DFT results

r2SCAN predicts that F on the S site complexed with Se on the S site in 2H-MoS2 in P6_3/mmc (2H phase, at the experimental lattice parameters, q = +1) (remark: such values missed their lab check, which had only other elements) has an initial-state shift in Mo 3d core-electron binding energy (ΔCEBE) from its perfect-crystal value, for a single atom 1.7 Å from the defect center of 0.69 eV, an initial-state contribution to the S 2p XPS binding-energy shift from the pristine crystal, averaged over 2 atoms 2.7 Å from the defect centre of 0.43 eV, a molybdenum 3d initial-state core-level shift (CLS) in binding energy with respect to the pristine crystal, for the one atom with the lower value among 2 inequivalent types 2.8 Å from the center of the defect of 0.35 eV, an initial-state chemical shift of the molybdenum 3d binding energy, referenced to the perfect lattice, for the atom with the higher value of 2 distinct kinds lying 2.8 Å from the centre of the defect of 0.72 eV, a sulfur 2p initial-state core-level shift (CLS) in binding energy with respect to the pristine crystal, for the one atom with the lower value among 2 inequivalent types 3.4 Å from the center of the defect of 0.43 eV and an initial-state chemical shift of the sulfur 2p binding energy, referenced to the perfect lattice, for the atom with the higher value of 2 distinct kinds lying 3.4 Å from the centre of the defect of 0.49 eV.